First-principles data

Task: estimate the r²SCAN result for Y<sub>2</sub>Sc<sub>4</sub>Au<sub>3</sub>C<sub>3</sub> in C2/c.
Answer: magnetic moment 0.1 μ_B/atom

Q: What does r2SCAN+U give for FeSe<sub>4</sub>O<sub>10</sub> in Pnc2?
A: The magnetic moment is 0.0 μ_B/atom.

Task: estimate the r²SCAN result for Sc<sub>2</sub>Co<sub>5</sub>SiB<sub>2</sub> in P4/mbm.
Answer: magnetic moment 0.1 μ_B/atom

Q: What does r2SCAN+rVV10 give for C<sub>2</sub>H<sub>5</sub>FeN<sub>2</sub>O<sub>2</sub>S in P2<sub>1</sub>/c?
A: The magnetic moment is 0.0 μ_B/atom.

Q: What does r²SCAN give for LaCoGeSi in P2<sub>1</sub>/m?
A: The magnetic moment is 0.2 μ_B/atom.

Task: estimate the r2SCAN+U result for Ba<sub>2</sub>FeInO<sub>5</sub> in Imma.
Answer: magnetic moment 0.0 μ_B/atom

Task: estimate the r2SCAN+U+rVV10 result for Rb2KMn3Br9 in R-3m.
Answer: magnetic moment 0.0 μ_B/atom

Q: What does r2SCAN+U give for Na<sub>3</sub>TiP<sub>3</sub>O<sub>9</sub>N in P1?
A: The magnetic moment is 0.1 μ_B/atom.